DFT results

| Formula | Symmetry | Functional | Remark | E_mix (ref. CsBiO₃ and KBiO₃, both Pm3̄m) [meV atom⁻¹] |
|---|---|---|---|---|
| ordered Cs₀.₅K₀.₅BiO₃ | #225 | DFT (PBEsol) | doubtful: the cell and its end members may not have kept one structure | 8.322 |